r2SCAN run on amorphous In-Zn-O with In:Zn = 5:1, In atom (bonded to 5 O; 3.23 Å from the defect) at an O vacancy holding one H (charge +1; as H on metal; the missing O was bonded to 4 In; nearest metals In at 2.0 Å, In at 2.3 Å, In at 2.5 Å, In at 2.9 Å and Zn at 3.4 Å) (remark: such values missed their lab check, which had only other elements; a learned potential made the glass) finished: quadrupole coupling C_Q of ¹¹⁵In = 177 MHz, field-gradient asymmetry η = 0.38
LDA run on polar Pca2₁ Hf₀.₅Zr₀.₅O₂ with cation-site fractions of 3.12% Zn and 3.12% W, cell and ions relaxed to zero stress, single Hf₁₅Zr₁₅ZnWO₆₄ SQS cell, single-domain state, 1 along the long axis, 3 along P measured from the fluorite phase (remark: not checked against measurements) finished: piezoelectric constant e33 = -1.67 C/m², piezoelectric constant e31 = -1.57 C/m², piezoelectric constant e32 = -1.58 C/m², piezoelectric constant e15 = -0.21 C/m², piezoelectric constant e24 = 0.69 C/m²
DD-r2SCAN run on MgO (space group Fm-3m), Ni on Mg's site, net spin 1 μB at charge +1 and 2 μB at charge 0 (remark: the carrier changes its orbital on the way; such barriers missed their lab check, and real ones can be far lower) finished: Marcus capture barrier (hole capture at charge 0) = 0.00 eV
optB88-vdW//rev-vdW-DF2 run on reaction Mo((CH3)3CN)2(N(CH3)2)2* → Mo((CH3)3CN)2(CH3NCH2)(N(CH3)2)* + H* on Si-terminated Mo3Si(110) (remark: this method puts whole depositions too far uphill) finished: reaction energy (each species adsorbed separately) = 0.48 eV
rev-vdW-DF2 run on solid Fe(C7H5Cl2)(C5H5) (C7H5Cl2 has SMILES ClC(Cl)=C[c-]1cccc1), molecular crystal, space group P21/c, 4 formula units per primitive cell (remark: this method missed its lab check on differences between like compounds; this functional's sublimation energies depend on the pseudopotentials) finished: static sublimation energy (no vibrations) = 106.3 kJ/mol, sublimation enthalpy at 298 K = 101.2 kJ/mol, energy to separate the crystal into unrelaxed molecules = 108.1 kJ/mol, energy change of a free molecule on relaxing from its shape in the crystal = -1.7 kJ/mol
r2SCAN run on amorphous In-Ga-Zn oxide (In:Ga:Zn = 3:2:1), In atom (bonded to 6 O; 3.11 Å from the defect) at interstitial H (charge -1; as a hydroxyl; nearest metals Ga at 2.4 Å, In at 2.7 Å, Ga at 2.8 Å, Ga at 3.0 Å and Ga at 3.0 Å) (remark: such values missed their lab check, which had only other elements; a learned potential made the glass; metals trap two of the electrons, and in HSE06 such forms are almost never as stable as charge +1) finished: quadrupole coupling C_Q of ¹¹⁵In = 223 MHz, field-gradient asymmetry η = 0.19
HSE06 run on a regular Si-Si bond with added N near the interface of SiO2 on Si(001) (model 2), 1.9 Å into the Si from interface 1 (remark: one site in one model; this method missed its lab check) finished: isotropic Si-29 hyperfine coupling of the atom with the most spin (charge state 0) = -354.6 MHz
rev-vdW-DF2 run on NH₂NH on N(CH₃)₂-precovered Mo(321) (3.6 N(CH₃)₂/nm²), lateral cell area: 1.11 nm² finished: shortest bond from adsorbate N to surface Mo = 2.15 Å, N-H bond length within the adsorbate = 1.03 Å, N-N bond length within the adsorbate = 1.46 Å
ωB97M-V/SMD//B3LYP-D4 run on the third intermediate in the aqueous cleavage of the Ge-O bond of Ge(OH)3-OH by water, 3 further explicit waters, in pure water, associative path; at this point: adduct finished: Ge-O Wiberg bond order (bond to the leaving group) = 0.29, intrinsic atomic orbital charge on the central Ge = 1.74 e, intrinsic atomic orbital charge on the leaving O = -0.72 e
r2SCAN run on tungsten (space group Im3̄m), C interstitial defect (Cᵢ), 108 atoms in the defect-free supercell finished: highest principal value of the elastic dipole tensor = 28.6 eV
HSE06 (partly with r2SCAN force constants) + T-matrix and Boltzmann transport run on cubic gallium arsenide, Ni dopant on a Ga site (Ni_Ga), defect conc. 1E20/cm³, zero charge, 3 unpaired e⁻, temp. 300 K, relaxation-time approx. (remark: the same calculation in r2SCAN missed its lab check; leaves out scattering by the defect's spin or reorientation; from a small supercell, whose images affect the defect strongly) finished: phonon frequency (below which 50% of the heat is carried) = 1.9 THz, phonon mean free path (below which 50% of the heat is carried) = 120 nm
r2SCAN run on amorphous Ga-Zn oxide (Ga:Zn = 1:2), Zn atom (bonded to 4 O; 3.44 Å from the defect) at an O vacancy holding two H (charge 0; as two H on metals; the missing O was bonded to 4 Zn; nearest metals Zn at 1.6 Å, Zn at 1.8 Å, Zn at 2.3 Å, Zn at 2.6 Å and Zn at 3.4 Å) (remark: not checked against measurements; a learned potential made the glass; with the core hole its sign may differ) finished: initial-state Zn 1s binding-energy shift (relative to its element's mean in the defect-free film) = -0.05 eV, initial-state Zn 1s binding-energy shift (relative to the same atom without the defect) = 0.04 eV
RPBE//rev-vdW-DF2 run on reaction 7 Al(C2H5)3(g) + ZrF4(g) → ZrAl3(s) + 4 Al(C2H5)2F(g) + 13 C2H4(g) + 13/2 H2(g) (remark: this method missed its lab check, putting depositions too far uphill) finished: electronic reaction energy = 9.11 eV, reaction free energy with each gas at 1 bar (200 °C) = -2.24 eV, reaction free energy with each gas at 1 bar (300 °C) = -4.24 eV, reaction free energy with each gas at 1 bar (400 °C) = -6.21 eV
detailed balance with unit sticking on RPBE//rev-vdW-DF2 run on AlH₂Cl on Al/Ru-terminated RuAl(110) (remark: the same calculation in rev-vdW-DF2 missed its lab check on binding energies) finished: log10 of the desorption rate constant in s⁻¹ (200 °C) = -18.0, log10 of the desorption rate constant in s⁻¹ (300 °C) = -12.1, log10 of the desorption rate constant in s⁻¹ (400 °C) = -7.9
rev-vdW-DF2 run on the reaction SiH2I2* → SiH2I* + I* on Si-terminated IrSi(011) (axes b < a < c) precovered with 7.6 Si per nm², 1.57 nm² cell (remark: this method missed its lab check on clean surfaces' barriers; the surface itself rearranges; DFT didn't follow the whole path) finished: reverse activation barrier from the separately adsorbed products = 1.17 eV
HISS run on O_i near the a-ZrO₂/a-Al₂O₃ interface, 2.7 Å into the amorphous Al2O3 from interface 1, bonded to 1 Al + 1 O at charge +2, bonded to 2 Al + 1 Zr at charge -2, Fermi level at the VBM of amorphous ZrO2, against O2 molecules (remark: one site in one model; not checked against measurements) finished: formation energy (charge +2) = -2.40 eV, formation energy (charge +1) = -0.37 eV, formation energy (charge 0) = 1.25 eV
r2SCAN run on β-silicon nitride, O-O pair (O_N–Oᵢ), N site surrounded by 3 Si atoms averaging 1.73 Å away, m_tot(q = 0) = 1 μB, m_tot(q = -1) = 0 μB (remark: from an extrapolated curve; such values missed their lab check) finished: relaxation energy (charge 0, from the geometry of charge -1) = 1.27 eV, Huang Rhys factor (charge 0, from the geometry of charge -1) = 29
HISS run on zirconium silicate (space group I4₁/amd), N dopant on an O site (N_O), N↑ − N↓ equivalent to 1 μB at q = +2 and 0 μB at q = +1, higher-lying local minimum at q = +2 (remark: one charge is never the lowest (negative U); the same atoms are lower as another defect; such values missed their lab check) finished: vertical emission energy if radiative (electron capture at charge +2) = 4.25 eV, vertical photoionization energy (electron release from charge +1) = 7.33 eV, vertical emission energy if radiative (hole capture at charge +1) = 0.09 eV, vertical photoionization energy (hole release from charge +2) = 3.17 eV
B3LYP-D4/C-PCM run on aqueous Al-N bond-breaking reaction between HF and the [Al(OH)₃-NH₂]⁻ cluster model of AlN in caustic solution, microsolvated by 3 extra waters, 1 mol/L etchant, metal binds the entering ligand first (remark: this method missed its lab check; the metal has fewer neighbors than in many solids, so may react far more easily than its film; the metal may hold too few waters; ωB97M-V's barriers on metals are below measured ones) finished: Gibbs energy rise at 25 °C (between the two points that set ωB97M-V's barrier) = 13.7 kJ/mol
PBEsol ΔSCF on r2SCAN+rVV10 geometries run on bare Cu(111), C atom (in CH2; bonded to 2 H, and to 3 Cu of the surface) of the adsorbed product of the step Me* → CH2* + H* (earlier: Me is adsorbed alone), coverage 1.14 per nm² (remark: not checked against measurements; the product may have lower forms) finished: core-level C 1s binding-energy shift (relative to C bonded to 4 H in gaseous CH4, after adding the adsorbate-free surface's work function) = -3.06 eV
r2SCAN with semicore states run on amorphous Ga-Zn-O with Ga:Zn = 5:1, Ga atom (bonded to 5 O at 1.89 to 2.09 Å), pristine, quenched model 8 (remark: such values missed their lab check; a learned potential made the glass) finished: quadrupole coupling C_Q of ⁷¹Ga = -7.7 MHz
rev-vdW-DF2 run on SiH₂I adsorbed at 5.7 Cl nm⁻² precoverage on the Ni-terminated δ-Ni₂Si(100) surface (axes b<a<c), lateral cell area: 1.05 nm² (remark: this method missed its lab check on clean surfaces; a pose with a barely broken bond is lower; an adsorbed state may be short-lived) finished: change in adsorption energy from the clean surface (positive if weaker) = 0.52 eV
r2SCAN+rVV10 run on (111) surface of germanium with every outermost atom terminated by a single hydrogen atom, etch step (*Ge)3Ge(OH) + H2O(g) + NH3(g) → (*Ge)2Ge(OH)2 + *GeH + NH3(g) (H2O breaking the Ge-Ge back bond, with NH3 as the proton's relay), 1.25 nm² slab model finished: length of the new Ge-O bond in the product = 1.79 Å, length of the new Ge-H bond in the product = 1.54 Å
r2SCAN run on monoclinic HfO2 (space group P21/c), Sn on Hf's site next to Ta on Hf's site, net spin 0 μB at charge -1 and 1 μB at charge -2, in a metastable form at charge -1 (remark: from an extrapolated curve; such barriers missed their lab check, and real ones can be far lower) finished: classical capture barrier from the configuration-coordinate curves (electron capture at charge -1) = 0.05 eV, Marcus capture barrier (electron capture at charge -1) = 0.05 eV